DFT results

1. tetragonal Al$_2$AsP in No. 115: GFN1-xTB (tight binding) energy relative to the composition-weighted average of AlP and AlAs in their F-43m forms -28.21 meV atom⁻¹